Computed values

Task: estimate the r2SCAN+rVV10 result for the reaction Ga (adatom) + In (top layer) → Ga (top layer) + In (adatom) (an adatom's exchange into the top layer) on clean InAs(110) surface (1.57 nm² surface cell).
Answer: zero-point energy difference between transition state and initial state -0.01 eV and ΔE_ZPE of the reaction 0.00 eV

Task: estimate the ωB97M-V//ωB97X-D3(BJ) result for gaseous AlH2F (name: fluorodihydridoaluminium).
Answer: vertical ionization energy 11.64 eV and adiabatic IE 11.03 eV